First-principles data

compound & functional & descent barrier [eV] & log10 of the islands per cm² & seed left bare at 1 ML [%] & atoms swapped into the seed [%] \\
\hline
Pd(100) exposed to Ag at a flux of 0.2 ML/s at 260 K & VASP (PBE) & 0.469 & 12.97 & 22.1 & 0.0 \\